r2SCAN+D3(BJ)-ATM gives Sr$_{6}$Zn$_{5}$Al in Cmmm, No. 65 a volume of 29 Å³ per atom.